DFT results

DFT-PBEsol predicts that a hexagonal close-packed elemental rhodium(10$\bar{1}$1) slab (d$_{slab}$ = 8.2 Å) has a density of states N(E) averaged over approximately E$_{F}$ ± 0.2 eV of 1.742 states/eV per atom.
r2SCAN+rVV10 gives a sheet of indium monoiodide (InI) (Cmcm) (3 layers thick) an ionisation energy of 4.90 eV.
HSE06@PBE predicts that a sheet of PbSnSe$_{2}$ (remark: doubtful) has an ionisation energy of 4.13 eV.
DFT (LDA) predicts that a (10-10) film of SnCu (thickness ~11 Å, Pd replacing the outermost Sn atoms) has a work function of 4.41 eV.
DFT-PBEsol gives a MnCoGe$_{2}$(100) slab (C2/m) (d$_{slab}$ = 5.5 Å) a work function of 4.31 eV.
DFT (LDA) gives SnGe$_{7}$Se$_{5}$Te$_{3}$ (Pm) (remark: doubtful: it includes the strain energy of another functional's geometry) a heat of formation of -0.14 eV per atom.
DFT-PBE gives MnFe$_{2}$CoNi$_{2}$ (P2/m) a heat of formation of -0.01 eV per atom.
DFT (r2SCAN) gives aluminum orthotantalate (AlTaO$_{4}$) (Cmmm) a m$_{e}$* of 0.88 m0.
DFT (LDA) gives covellite copper(II) sulphide (P6$_{3}$/mmc) a density of states N(E) averaged over approximately E$_{F}$ ± 0.4 eV of 0.331 states/eV per atom.
DFT-PBEsol gives Na3LiC2O6 (Cm) a highest Gamma-point phonon wavenumber of the calculated cell of 1469 cm^-1.
DFT (r2SCAN) predicts that a Ga$_{2}$CO(11$\bar{2}$0) slab (P3m1) (d$_{slab}$ = 6.7 Å) has a conduction band minimum below the vacuum level of 5.19 eV.
WC predicts that the (010) surface of In2GaPAs2 (Cm) (4.2 Å film) has a conduction band minimum below the vacuum level of 3.50 eV.